Computed values

At the r2SCAN+rVV10 level, the etch step (*O)3SiF + HF(g) + HF(g) → (*O)2SiF2 + *OH + HF(g) (HF breaking the Si-O back bond, with a second HF as the proton's relay; once the site has reacted with 1 HF) on dehydroxylated α-quartz SiO₂(0001) with siloxane bridges (1.44 nm² cell) (remark: not checked against measurements) shows a co-adsorption energy of both molecules before reaction (negative if bound) of -0.78 eV, a reaction energy (from the separated reactants to the separated products) of 0.12 eV, a reaction energy (from the separated reactants to the separated products, at the best site found) of -0.41 eV and a reaction energy (from the separated reactants to the adsorbed products, before desorption) of -0.25 eV.